DFT results

crystal & symmetry & theory & result \\
\hline
Tl2AcMnO6 & P1 & DFT-HSE06 & theoretical direct gap E_g^dir 1.65 eV; theoretical E_g^SOC 1.59 eV \\
Ba2LaReO6 & Fm-3m & DFT-r2SCAN & absorption cross section per particle volume (C_abs/V) for a small sphere immersed in water, 400 to 700 nm 0.39 μm²/μm³; absorption cross section per particle volume (C_abs/V) for a small sphere immersed in water, 700 to 1350 nm 0.75 μm²/μm³ \\
Pr2Rh3Ge & R-3m & DFT-r2SCAN & minimum rhodium–germanium bond distance d_min 2.60 Å; minimum praseodymium–rhodium bond distance d_min 2.96 Å \\
BiMg2O4 & C2/m & DFT-r2SCAN & elastic tensor component C46 24.3 GPa \\
LaRhGa4 & Cmcm & DFT-r2SCAN & Re(ε) at 633 nm -8.0; imaginary part of the dielectric function at 633 nm 23 \\
Ta4Sb & I4/m & DFT-r2SCAN & imaginary part of the interband dielectric function at 0.5 eV 88; imaginary part of the interband dielectric function at 0.75 eV 50; imaginary part of the interband dielectric function at 1 eV 39; imaginary part of the interband dielectric function at 1.25 eV 33; imaginary part of the interband dielectric function at 1.5 eV 29; imaginary part of the interband dielectric function at 2 eV 22 \\
TlBa2Cu2CmO7 & Pmm2 & DFT-r2SCAN & E_hull 0.0 meV atom⁻¹; cohesive energy of the solid 4.90 eV/atom; volumetric mass density 8.39 g/cm3; total magnetization 0.00 μB per formula unit; DFT+SOC formation energy -1.998 eV/atom \\
TlYMnSe3 & Cmcm & r2SCAN+rVV10 & electron density-of-states effective mass 6.0 m_e; CB effective density of states at 300 K 3.7e+20 cm⁻³; separation between the lowest conduction band and the next one of the same spin 0.00 eV; valence-band hole effective mass 0.99 m_e; density-of-states mass m_d* for holes 1.9 m_e; VB effective density of states at 300 K 6.4e+19 cm⁻³ \\
Ba4Nb4O11 & P4/mmm & DFT-r2SCAN & minimum niobium–oxygen bond distance d_min 2.03 Å; minimum barium–oxygen bond distance d_min 2.89 Å \\
Zr2AuAl2 & C2/m & DFT-r2SCAN & average Bader volume of Zr 16.8 Å3; average Bader volume of Au 30.2 Å3; average Bader volume of Al 16.0 Å3 \\
Eu(CH3ON)2(HCO2)3 & C2 & DFT-HSE06 & theoretical direct gap E_g^dir 3.16 eV \\
Ag4CuTe3Se8 & C2/m & DFT-r2SCAN & minimum copper–selenium bond distance d_min 2.45 Å; minimum silver–selenium bond distance d_min 2.55 Å; minimum tellurium–selenium bond distance d_min 2.79 Å \\
Cs2Au2ThSe4 & C2/m & r2SCAN+rVV10 & minimum gold–selenium bond distance d_min 2.58 Å; minimum thorium–selenium bond distance d_min 2.97 Å; minimum cesium–selenium bond distance d_min 3.54 Å \\
CuCrSnSe4 & Imma & DFT-r2SCAN & electron density-of-states effective mass 0.53 m_e; CB effective density of states at 300 K 9.6e+18 cm⁻³; separation between the lowest conduction band and the next one of the same spin 0.09 eV; valence-band hole effective mass 0.84 m_e; density-of-states mass m_d* for holes 1.4 m_e; VB effective density of states at 300 K 4.3e+19 cm⁻³ \\
Tl2PbRh2O6 & C2/m & DFT-r2SCAN & Tl 6s electron count per atom (filled states) 1.7; Tl 6s-band center vs. VBM (occupied states) -4.68 eV; Tl 6p electron count per atom (filled states) 0.7; Tl 6p-band center vs. VBM (occupied states) -4.53 eV; Pb 6s electron count per atom (filled states) 1.2; Pb 6s-band center vs. VBM (occupied states) -6.95 eV \\
Pu5Ir3 & I4/mcm & DFT-r2SCAN & density of states at the Fermi level 1.40 per eV per atom \\
CaHfWO6 & P-31c & DFT-r2SCAN & Hf 5d electron count per atom (filled states) 1.7; Hf 5d-band center vs. VBM (occupied states) -2.95 eV; W 5d electron count per atom (filled states) 3.0; W 5d-band center vs. VBM (occupied states) -4.03 eV; O 2p electron count per atom (filled states) 4.9; O 2p-band center vs. VBM (occupied states) -1.92 eV \\
Li2NpTe3 & C2/m & r2SCAN+rVV10 & magnitude of m_s(Np) with SOC 3.11 μB \\
LaCu4Al2 & I4/mmm & DFT-r2SCAN & average Bader volume of La 19.7 Å3; average Bader volume of Cu 16.5 Å3; average Bader volume of Al 12.1 Å3 \\
BaPt3As & Cmcm & DFT-r2SCAN & ħω_p 3.37 eV; RMS Fermi velocity 4.24 ×10⁵ m/s; ρ·λ 20.7 ×10⁻¹⁶ Ω m²; ω_p,min 2.32 eV; highest plasma frequency ω_p in any direction 4.48 eV; figure of merit ρλ along the optimal transport axis 12.4 ×10⁻¹⁶ Ω m² \\
LiCa2NpN4 & I4/mmm & DFT-r2SCAN & magnitude of the Ca quadrupole coupling constant 0.025 MHz; highest ν_NQR(Ca) 0.005 MHz \\
Sc6AlBi2 & P-62m & DFT-r2SCAN & site-resolved magnetic moment (Al) -0.08 μB \\
RhZn2Ga & P21/m & DFT-r2SCAN & elastic tensor component C46 -1.4 GPa \\
Ag8SiTe6 & Pmn2_1 & r2SCAN+rVV10 & average QTAIM charge of Ag 0.17 e; average QTAIM charge of Si 1.03 e; average QTAIM charge of Te -0.39 e \\